Simulation summary

low-density a-InGaZnO$_{4}$ (ρ = 5.53 g/cm³), O atom (bonded to 1 Ga and 3 Zn at 1.89 to 2.20 Å), undefected host, quenched structure no. 3 | HSE06 on r2SCAN geometries (remark: such values missed their lab check; a learned potential made the glass) | ¹⁷O C_Q: -1.79 MHz
amorphous SiO2 with 4.1 OH per nm², H2 adsorbed on a full inhibitor layer of HCOOH (bound by HCOOH + OH* → CHO2* + H2O; 4.1 per nm²), 1.45 nm² cell | r2SCAN+rVV10 (remark: this method missed its lab check on layers' densities and losses; one patch of a glass that a learned potential made; the slab has a lower form) | energy of molecular adsorption, with negative values meaning bound: -0.08 eV
AlOs in Pm$\bar{3}$m, B trapped at a vacancy of Os, B next to 7 Os and 1 Al, one Al atom moved from its own site to a site of Os, including the vacancy's formation, B taken from α-rhombohedral B, removed Os referred to the pure element | PBEsol on rescaled r2SCAN geometries (remark: not checked against measurements) | dissolution energy neglecting zero-point vibrations: 1.69 eV
a-In–Ga–Zn–O with cation ratio In:Ga:Zn = 1:3:6, Zn atom (bonded to 4 O; 3.63 Å from the defect) at interstitial H (charge -1; as H on metal; nearest metals Ga at 1.6 Å, Ga at 2.3 Å, Zn at 2.6 Å, Zn at 3.1 Å and Zn at 3.3 Å) | HSE06 on r2SCAN geometries (remark: such values missed their lab check; a learned potential made the glass; usually not the lowest form at this charge) | electric quadrupole interaction constant C_Q(⁶⁷Zn): -17.4 MHz